Calculated properties

## intermetallic Ca2ZnBi2 (Cmc2_1)
r2SCAN with spin–orbit coupling results
remark: The undoped crystal's own electrons and holes change the coefficient by 10 μV/K or more up to 10¹⁹ per cm³ at 300 K, up to 10²⁰ at 600 K and up to 10²⁰ at 900 K, and the second set's often at heavier doping and lower temperature too. Those values, of which some even have their sign reversed, hang on the overlap, and on giving electrons and holes the same relaxation time. r2SCAN can close a real gap. HSE06 gives these bands no gap
intrinsic Seebeck coefficient at 300 K with DOS scattering: -3 μV K⁻¹
intrinsic Seebeck coefficient at 600 K with DOS scattering: 2 μV K⁻¹
intrinsic Seebeck coefficient at 900 K with DOS scattering: 8 μV K⁻¹

## tetragonal rutile SnO2
r2SCAN with spin–orbit coupling results
intrinsic Seebeck coefficient at 900 K with DOS scattering: -1003 μV K⁻¹

## thallium mercury tin telluride (Tl2HgSnTe4) (I-42m)
r2SCAN with spin–orbit coupling results
remark: The undoped crystal's own electrons and holes change the coefficient by 10 μV/K or more up to 10¹⁸ per cm³ at 300 K, up to 10¹⁹ at 600 K and up to 10²⁰ at 900 K, and the second set's often at heavier doping and lower temperature too. Those values, of which some even have their sign reversed, hang on the gap, and on giving electrons and holes the same relaxation time. r2SCAN usually makes a gap too narrow. HSE06 gives these bands a gap of 0.38 eV
intrinsic Seebeck coefficient at 300 K with DOS scattering: -250 μV K⁻¹
intrinsic Seebeck coefficient at 600 K with DOS scattering: -159 μV K⁻¹
intrinsic Seebeck coefficient at 900 K with DOS scattering: -123 μV K⁻¹

## CuSnSeF (P4/nmm)
HSE06 with spin–orbit coupling results
intrinsic Seebeck coefficient at 600 K with DOS scattering: -851 μV K⁻¹
intrinsic Seebeck coefficient at 900 K with DOS scattering: -535 μV K⁻¹

## Ba6BiP3 (P21/m)
HSE06 with spin–orbit coupling results
intrinsic Seebeck coefficient at 600 K with DOS scattering: -138 μV K⁻¹
intrinsic Seebeck coefficient at 900 K with DOS scattering: 63 μV K⁻¹

## Ag2GeSeS2 (Cmc21)
HSE06 with spin–orbit coupling results
intrinsic Seebeck coefficient at 900 K with DOS scattering: -785 μV K⁻¹

## RhAsP (P2_1/c)
HSE06 with spin–orbit coupling results
intrinsic Seebeck coefficient at 600 K with DOS scattering: 744 μV K⁻¹
intrinsic Seebeck coefficient at 900 K with DOS scattering: 495 μV K⁻¹

## intermetallic Li2CdSn (F-43m)
r2SCAN with spin–orbit coupling results
remark: The undoped crystal's own electrons and holes change the coefficient by 10 μV/K or more up to 10²⁰ per cm³ at 300 K, up to 10²⁰ at 600 K and up to 10²⁰ at 900 K, and the second set's often at heavier doping and lower temperature too. Those values hang on the overlap, and on giving electrons and holes the same relaxation time. r2SCAN can close a real gap. HSE06 gives these bands no gap
intrinsic Seebeck coefficient at 300 K with DOS scattering: 65 μV K⁻¹
intrinsic Seebeck coefficient at 600 K with DOS scattering: 84 μV K⁻¹
intrinsic Seebeck coefficient at 900 K with DOS scattering: 85 μV K⁻¹

## rubidium platinum carbide (Rb2PtC2) (P-3m1)
r2SCAN with spin–orbit coupling results
remark: The undoped crystal's own electrons and holes change the coefficient by 10 μV/K or more up to 10¹⁹ per cm³ at 900 K, and the second set's often at heavier doping and lower temperature too. Those values hang on the gap, and on giving electrons and holes the same relaxation time. r2SCAN usually makes a gap too narrow. HSE06 gives these bands a gap of 1.49 eV
intrinsic Seebeck coefficient at 600 K with DOS scattering: -570 μV K⁻¹
intrinsic Seebeck coefficient at 900 K with DOS scattering: -300 μV K⁻¹

## SrCaGe (Pnma)
r2SCAN with spin–orbit coupling results
remark: The undoped crystal's own electrons and holes change the coefficient by 10 μV/K or more up to 10¹⁸ per cm³ at 600 K and up to 10¹⁹ at 900 K, and the second set's often at heavier doping and lower temperature too. Those values, of which some even have their sign reversed, hang on the gap, and on giving electrons and holes the same relaxation time. r2SCAN usually makes a gap too narrow. HSE06 gives these bands a gap of 0.86 eV
intrinsic Seebeck coefficient at 600 K with DOS scattering: -614 μV K⁻¹
intrinsic Seebeck coefficient at 900 K with DOS scattering: -410 μV K⁻¹

## ordered CdTe0.5S0.5 (R3m)
r2SCAN with spin–orbit coupling results
remark: The undoped crystal's own electrons and holes change the coefficient by 10 μV/K or more up to 10¹⁹ per cm³ at 600 K and up to 10¹⁹ at 900 K, and the second set's often at heavier doping and lower temperature too. Those values, of which some even have their sign reversed, hang on the gap, and on giving electrons and holes the same relaxation time. r2SCAN usually makes a gap too narrow. HSE06 gives these bands a gap of 0.59 eV
intrinsic Seebeck coefficient at 300 K with DOS scattering: -368 μV K⁻¹
intrinsic Seebeck coefficient at 600 K with DOS scattering: -208 μV K⁻¹
intrinsic Seebeck coefficient at 900 K with DOS scattering: -156 μV K⁻¹

## magnesium platinum oxide (MgPt3O6) (Cmmm)
HSE06 with spin–orbit coupling results
intrinsic Seebeck coefficient at 600 K with DOS scattering: 836 μV K⁻¹
intrinsic Seebeck coefficient at 900 K with DOS scattering: 680 μV K⁻¹

## BeZnSi2P4 (I-4)
r2SCAN with spin–orbit coupling results
intrinsic Seebeck coefficient at 900 K with DOS scattering: -335 μV K⁻¹

## KC3O3 (Fddd)
r2SCAN with spin–orbit coupling results
remark: The undoped crystal's own electrons and holes change the coefficient by 10 μV/K or more up to 10¹⁸ per cm³ at 900 K, and the second set's often at heavier doping and lower temperature too. Those values hang on the gap, and on giving electrons and holes the same relaxation time. r2SCAN usually makes a gap too narrow. HSE06 gives these bands a gap of 1.79 eV; The holes are so heavy that they may hop rather than move in bands, which the calculation assumes
intrinsic Seebeck coefficient at 900 K with DOS scattering: 86 μV K⁻¹

## lanthanum zinc germanide (La2Zn6Ge3) (P-62m)
HSE06 with spin–orbit coupling results
intrinsic Seebeck coefficient at 300 K with DOS scattering: 11 μV K⁻¹
intrinsic Seebeck coefficient at 600 K with DOS scattering: 12 μV K⁻¹
intrinsic Seebeck coefficient at 900 K with DOS scattering: 10 μV K⁻¹

## BaMg2Pb2 (P4/nmm)
r2SCAN with spin–orbit coupling results
remark: The undoped crystal's own electrons and holes change the coefficient by 10 μV/K or more up to 10²¹ per cm³ at 300 K, up to 10²¹ at 600 K and up to 10²¹ at 900 K, and the second set's often at heavier doping and lower temperature too. Those values, of which some even have their sign reversed, hang on the overlap, and on giving electrons and holes the same relaxation time. r2SCAN can close a real gap. HSE06 gives these bands no gap
intrinsic Seebeck coefficient at 300 K with DOS scattering: -39 μV K⁻¹
intrinsic Seebeck coefficient at 600 K with DOS scattering: -58 μV K⁻¹
intrinsic Seebeck coefficient at 900 K with DOS scattering: -70 μV K⁻¹

## CuInTeS (R3m)
HSE06 with spin–orbit coupling results
intrinsic Seebeck coefficient at 300 K with DOS scattering: -28 μV K⁻¹
intrinsic Seebeck coefficient at 600 K with DOS scattering: -26 μV K⁻¹
intrinsic Seebeck coefficient at 900 K with DOS scattering: -22 μV K⁻¹

## rubidium bismuth sulfide (RbBiS2) (R-3m)
r2SCAN with spin–orbit coupling results
remark: The undoped crystal's own electrons and holes change the coefficient by 10 μV/K or more up to 10¹⁸ per cm³ at 900 K, and the second set's often at heavier doping and lower temperature too. Those values hang on the gap, and on giving electrons and holes the same relaxation time. r2SCAN usually makes a gap too narrow. HSE06 gives these bands a gap of 1.49 eV
intrinsic Seebeck coefficient at 900 K with DOS scattering: -615 μV K⁻¹

## rubidium cadmium arsenide (RbCd4As3) (R-3m)
r2SCAN with spin–orbit coupling results
remark: The undoped crystal's own electrons and holes change the coefficient by 10 μV/K or more up to 10¹⁹ per cm³ at 300 K, up to 10²⁰ at 600 K and up to 10²⁰ at 900 K, and the second set's often at heavier doping and lower temperature too. Those values, of which some even have their sign reversed, hang on the gap, and on giving electrons and holes the same relaxation time. r2SCAN usually makes a gap too narrow
intrinsic Seebeck coefficient at 300 K with DOS scattering: -160 μV K⁻¹
intrinsic Seebeck coefficient at 600 K with DOS scattering: -138 μV K⁻¹
intrinsic Seebeck coefficient at 900 K with DOS scattering: -114 μV K⁻¹

## α-Li3N
r2SCAN with spin–orbit coupling results
intrinsic Seebeck coefficient at 900 K with DOS scattering: -814 μV K⁻¹

## IrGa3 (P42/mnm)
HSE06 with spin–orbit coupling results
intrinsic Seebeck coefficient at 300 K with DOS scattering: -56 μV K⁻¹
intrinsic Seebeck coefficient at 600 K with DOS scattering: -48 μV K⁻¹
intrinsic Seebeck coefficient at 900 K with DOS scattering: -39 μV K⁻¹

## intermetallic HfRuIrAl (F-43m)
r2SCAN with spin–orbit coupling results
remark: The undoped crystal's own electrons and holes change the coefficient by 10 μV/K or more up to 10¹⁹ per cm³ at 300 K, up to 10¹⁹ at 600 K and up to 10²⁰ at 900 K, and the second set's often at heavier doping and lower temperature too. Those values, of which some even have their sign reversed, hang on the gap, and on giving electrons and holes the same relaxation time. HSE06 gives these bands a gap of 0.49 eV
intrinsic Seebeck coefficient at 300 K with DOS scattering: 136 μV K⁻¹
intrinsic Seebeck coefficient at 600 K with DOS scattering: 88 μV K⁻¹
intrinsic Seebeck coefficient at 900 K with DOS scattering: 78 μV K⁻¹

## ordered MoSe1.5S0.5 (P-6m2)
r2SCAN with spin–orbit coupling results
remark: The undoped crystal's own electrons and holes change the coefficient by 10 μV/K or more up to 10¹⁹ per cm³ at 600 K and up to 10¹⁹ at 900 K, and the second set's often at heavier doping and lower temperature too. Those values, of which some even have their sign reversed, hang on the gap, and on giving electrons and holes the same relaxation time. r2SCAN usually makes a gap too narrow
intrinsic Seebeck coefficient at 300 K with DOS scattering: -195 μV K⁻¹
intrinsic Seebeck coefficient at 600 K with DOS scattering: -187 μV K⁻¹
intrinsic Seebeck coefficient at 900 K with DOS scattering: -173 μV K⁻¹

## PrCuPb (P63/mmc)
hybrid DFT (HSE06) results
intrinsic Seebeck coefficient at 300 K with DOS scattering: 12 μV K⁻¹
intrinsic Seebeck coefficient at 600 K with DOS scattering: 14 μV K⁻¹
intrinsic Seebeck coefficient at 900 K with DOS scattering: 16 μV K⁻¹